Calculated properties

HISS + transition-state theory with r2SCAN prefactors run on H interstitial in amorphous In-Ga-O (In:Ga = 1:1) (remark: a learned potential made the glass; the activation energy is too high, to judge by measurements) finished: standard deviation over samples of the activation energy of the defect's diffusivity (charge +1, 100 to 400 °C) = 0.19 eV
rev-vdW-DF2//r2SCAN+rVV10 run on otherwise adsorbate-free Ge(001)-(2×1), reaction AsH* → As* + H* (decomposition of an adsorbed fragment; the group's H moves to a surface Ge atom that is two bonds from its site) bridging the two atoms of one dimer (Ge and Ge), 2.56 nm² surface cell (remark: r2SCAN+rVV10 missed its lab check on barriers) finished: activation barrier = 1.02 eV, reverse barrier = 0.53 eV
DD-PBE0 on HSE06 geometries run on wurtzite AlN in P63mc, Mg on Al's site next to Sc on Al's site, charge 0, spin 1/2, about Cs symmetry finished: net spin on all the Al atoms = -0.01 electrons, net spin on all the Mg atoms = 0.02 electrons, net spin on all the N atoms = 0.98 electrons, net spin on all the Sc atoms = 0.01 electrons
HISS run on V_Ge near the GeO2/Ge(001) interface, depth 8.4 Å in Ge (interface 2), site coordinated by 4 Ge (remark: one site in one model; not converged with the cell's size; the same calculation in HSE06 missed its lab check) finished: transition level above valence band of Ge (0/-1) = 0.21 eV, transition level above valence band of Ge (-1/-2) = 0.44 eV, transition level above valence band of Ge (-2/-3) = 0.79 eV
r2SCAN on r2SCAN+rVV10 geometries run on bare W(110), C atom (bonded to H, 2 C and Ru; one of 4 alike) of intact adsorbed (2,4-dimethylpentadienyl)(ethylcyclopentadienyl)ruthenium, coverage 0.88 per nm² (remark: partly dissociated, with a bond stretched by over 18%; a charge-transfer final state, so the main line may lie higher) finished: Bader charge of C (with the core hole, counting its charge) = -1.26 e, adsorbate's gain of Bader electrons with the core hole (which overstates the charge transfer) = 0.80
RPBE//r2SCAN+rVV10 run on NH2-terminated α-cristobalite SiO2(101) at 4.9 NH2 nm⁻², etch step (*O)3Si(OH) + H2O(g) → (*O)2Si(OH)2 + *OH (H2O breaking the Si-O back bond), 1.63 nm² surface cell (remark: r2SCAN+rVV10 missed its lab check on barriers; a higher saddle may lie on the way; the surface is metastable, as it has a lower form) finished: activation barrier (from the adsorbed state) = 1.92 eV, transition-state energy (relative to the separated reactants) = 1.67 eV, reverse barrier = 1.26 eV
r2SCAN+rVV10 run on clean GaP(110) slab, etch step *GaBr + HBr(g) → *GaBr-Br + H (on 1 P), where Br is shared with Ga (HBr splitting its H-Br bond; once the site has reacted with 1 HBr), 1.25 nm² surface cell finished: zero-point correction to the adsorption energy before reaction = 0.02 eV
LAK on r2SCAN geometries run on In-Ga-Zn oxide (amorphous, 5:1:6 metal atomic ratio), O vacancy holding one H (charge 0; as H on metal; the missing O was bonded to 2 In and 2 Zn; nearest metals In at 1.7 Å, In at 2.1 Å, Zn at 2.5 Å, Zn at 2.7 Å and Zn at 2.9 Å) (remark: not checked against measurements; a learned potential made the glass; it may ionize in a larger cell; this form is never the stable one in HSE06) finished: standard deviation of the whole ESR pattern from In, Ga and H hyperfine splittings = 466.0 mT, standard deviation of the whole ESR pattern from In, Ga and H hyperfine splittings (without the nucleus that adds most) = 31.7 mT, participation ratio of the spin (as a share of a cell of about 160 atoms) = 0.039
optB88-vdW on rev-vdW-DF2 geometries run on clean Au(111) single-crystal surface, ordered monolayer of the carboxylic acid C12H25NO2 (R-COOH → RCOO* + ½ H2, R = 11-aminoundecyl), grafting density 5.49 molecules/nm², 2 per simulation cell (remark: this kind of calculation missed its lab check; such changes were mostly too negative; noisy by about 0.05 eV; without the herringbone reconstruction) finished: change in work function on coating = -1.45 eV
r2SCAN ΔSCF on r2SCAN+rVV10 geometries run on pristine GaAs (110) facet, surface As atom (bonded to 3 Ga, and to Pt of the adsorbate; 0.2 Å below the adsorbate-free surface's top heavy atom) beside intact adsorbed Pt(MeCp)Me3, 0.74 nm⁻² coverage (remark: its lab check passed, but had no case like this; partly dissociated, with a bond stretched by over 18%) finished: core-level As 3d5/2 binding-energy shift (relative to the substrate's own line) = 0.06 eV, initial-state part of the As 3d5/2 shift (relative to the substrate's own line) = -0.04 eV, final-state (screening) part of the As 3d5/2 shift (relative to the substrate's own line) = 0.10 eV
ωB97M-V/C-PCM//B3LYP-D4 with no outer waters run on aqueous equilibrium [Pd(SO4)(H2O)3] + SO4²⁻ ⇌ [Pd(SO4)2(H2O)2]²⁻ + H2O, ligand, in any protonation state: sulfate (remark: the same calculation in ωB97M-V/SMD missed its lab check) finished: log10 of the binding constant at 25 °C = 15.0
r2SCAN meta-GGA run on amorphous gallium zinc oxide with an atomic Ga:Zn ratio of 1:2, O atom (of a hydroxyl; neighbours Ga at 1.89 Å (which has 4 O), Zn at 2.03 Å (4 O); H at 0.969 Å; 0.97 Å from the defect) at interstitial H (charge -1; as a hydroxyl; nearest metals Ga at 2.5 Å, Zn at 2.6 Å, Ga at 2.7 Å, Zn at 2.7 Å and Zn at 2.7 Å) (remark: such values missed their lab check; a learned potential made the glass; metals trap two of the electrons, and in HSE06 such forms are almost never as stable as charge +1; the sign means little, as η is near 1) finished: quadrupole coupling C_Q of ¹⁷O = -6.55 MHz, field-gradient asymmetry η = 0.92
DFT (PBEsol) run on uncovered (111) face of iridium, band of the symmetric Si-C stretch of CH3 bonded to Si (one mode per cell) at the reacting site after the step SiHMe3 → SiMe3* + H*, cell area 1.0 nm² (remark: such values missed their lab check in r2SCAN+rVV10; the product may have lower forms) finished: harmonic wavenumber = 608 cm-1
DD-PBE0 on HSE06 geometries run on hexagonal La2O3 in P-3m1, Si on La's site next to interstitial O, charge 0, spin 1/2, about C1 symmetry, nucleus: La with 7 O at 2.37 to 2.72 Å, 2.49 Å from the atom with the most spin (remark: this charge is never the stable one; the isotropic part lacks core polarization) finished: isotropic ¹³⁹La hyperfine coupling a = 73.9 MHz, axial ¹³⁹La hyperfine coupling b (A∥ = a + 2b) = 28.9 MHz
HISS run on beta-Si3N4 in P63/m, B on Si's site next to a vacancy of N, on the N site with 3 Si neighbours at a mean 1.73 Å, net spin 1 μB at charge +1 and 0 μB at charge 0 (remark: one charge is never the lowest (negative U); this method missed its lab check) finished: transition level above valence band (+1/0) = 1.32 eV, transition level below conduction band (+1/0) = 5.30 eV
RPBE at r2SCAN's lattice run on zinc-blende Si0.5Ge0.5, F–Sb defect pair (F_i–Sb_Si), an ordered alloy, charge 0, Cs symmetry, local vibrational mode: the highest of 5 found about its light atoms, mostly of atoms other than the defect's F (remark: the defect has a further local mode, which wasn't calculated) finished: harmonic wavenumber (64-site cell, one k-point) = 427 cm-1
ωB97M-V//r2SCAN+rVV10 run on fluorinated m-HfO2(-111) with 18.3 F/nm², reaction Hf(CH3CN)* + 4 F* → Hf vacancy + HfF4(CH3CN)(g) at a top Hf atom (originally bonded to 6 F; already out on the surface, 6.3 Å from its lattice site), on a reconstructed surface, cell area 1.31 nm² (remark: not checked against measurements; the surface has many rebuilt forms, and lower ones may exist; the surface is metastable, as it has a lower form) finished: desorption energy of the etch product = 3.08 eV
r2SCAN+rVV10//rev-vdW-DF2 run on reaction Al(C2H5)(acac)* → Al(acac)* + C2H5* on Al/Cu-terminated θ-CuAl2(101), acac: acetylacetonate (remark: the same calculation in rev-vdW-DF2 missed its lab check) finished: activation barrier from the adsorbed reactant = 0.79 eV
r2SCAN meta-GGA run on trigonal Ta2N in P-31m, Br interstitial (Br_i), most stable site, Br next to 6 Ta and 3 N, host Ta/N displaced off the lattice sites, Br taken from Br2 gas (remark: not checked against measurements; the lowest interstitial has a host atom off its site, which may take a high barrier to reach; in the undisturbed crystal it would dissolve less, bind to vacancies more strongly and perhaps move faster; the small cell strains the interstitial, raising its energy) finished: solution energy (without zero-point energy) = 7.61 eV, solution energy (with zero-point energy) = 7.64 eV
r2SCAN meta-GGA run on V_O near the interfaces of SiO2 on polar-terminated GaN, 6.1 Å into the amorphous SiO2 from interface 1, the Ga face, (0001), of GaN against SiO2, total charge 0, reaction: Si-Si + a free H atom → Si• + H-Si, or a bridge of H (remark: one path at one site in one model; the start was held apart, and is no minimum; not checked against measurements) finished: energy of the initial state relative to the neutral site alone and a free H atom = -0.09 eV
rev-vdW-DF2//r2SCAN+rVV10 run on F-covered 4H-SiC(11-20) (bare starting surface, 7.5 F nm⁻²), reaction 1/2 F2(g) → F(surface), 1.07 nm² surface cell (remark: r2SCAN+rVV10 missed its lab check on metals) finished: mean reaction energy (from zero up to this coverage) = -4.32 eV, mean reaction energy (from 3.7 per nm² up to this coverage) = -4.26 eV
PW6B95-D3(BJ)//ωB97X-D3(BJ) run on reactant complex of the gas-phase ligand exchange Ni(CH2CHCH2)Cp + Al(C2H5)3 → Ni(C2H5)Cp + Al(CH2CHCH2)(C2H5)2, spin singlet (remark: not checked against measurements) finished: enthalpy at 298 K relative to the separated reactants = -46.6 kJ/mol
r2SCAN meta-GGA run on amorphous indium zinc oxide with an atomic In:Zn ratio of 5:1, O atom (bonded to 3 In; to 3 In and 1 Zn without the defect; 3.74 Å from the defect) at an O vacancy (charge +2; the missing O was bonded to 1 In and 2 Zn; nearest metals In at 2.2 Å, Zn at 2.3 Å, Zn at 2.5 Å, In at 3.2 Å and In at 3.7 Å) (remark: not checked against measurements; a learned potential made the glass; without the cell's charged background, about 0.2 eV higher per unit of positive charge; with the core hole its sign may differ) finished: initial-state O 1s binding-energy shift (relative to its element's mean in the defect-free film) = 0.06 eV, initial-state O 1s binding-energy shift (relative to the same atom without the defect) = -0.31 eV
ωB97X-D3(BJ) run on VCl4 + SiCl2 → V(SiCl3)Cl3 (insertion, gas phase) finished: V-Cl distance (broken bond, in the product) = 3.65 Å, V-Cl Mayer bond order (broken bond, in the product) = 0.04, V-Si distance (new bond in the product) = 2.42 Å, V-Si Mayer bond order (new bond in the product) = 0.91, Si-Cl distance (new bond in the product) = 2.03 Å, Si-Cl Mayer bond order (new bond in the product) = 1.23